At the r2SCAN level, an O atom (bonded to 1 In, 1 Ga and 1 Zn at 1.86 to 2.05 Å) in low-density non-crystalline InGaZnO4 (mass density 4.75 g/cm³) (non-defective cell, melt-quench realization 7) (remark: such values missed their lab check; a learned potential made the glass) shows an oxygen-17 quadrupolar coupling C_Q of 4.07 MHz and a ηQ of 0.73.